Simulation summary

FeZnSnO4 (Imma) by DFT-PBEsol → density of electronic states g(E) within roughly 0.4 eV on either side of the Fermi level 0.367 states/eV per atom, degree of spin polarisation around EF -93.21 %, maximum local spin moment 3.532 Bohr magnetons
Y2I3 (C2/m), neutral iodine monovacancy (V_I) (site 3 of 3), 30-site supercell by rVV10 → M_tot per cell 1 Bohr magnetons, maximum local spin moment 0.152 Bohr magnetons
In4Ga4P7As (P1), neutral phosphorus monovacancy (V_P) (site 3 of 7), 32-site supercell by DFT-PBEsol → mean radial shift ⟨Δr⟩ of the defect's first neighbours (negative if inward) -0.260 Å, max. displacement of host atoms 0.632 Å
LaTa3O9 (Pnma), neutral O vacancy (site 4 of 6), 52-atom cell, from the pure elements by DFT-HSE06 (remark: doubtful: it includes the strain energy of another functional's geometry) → E_f 5.46 eV
Ni4Al (I4/m), (001)-oriented surface, 3.5 Å thick film by HISS → calculated energy band gap 0.00 eV
Mg2Zn3SSe4 (Imm2) by DFT-PBEsol → electron band mass 0.14 mₑ
TiVAs (P4/nmm), (100)-oriented surface, 7.1 Å thick film by vdW-DF2 → vacuum work function 3.77 eV
V4Al5 (I4/mmm), (001) surface, 3.5 Å film by DFT-HSE06 → vacuum work function 4.22 eV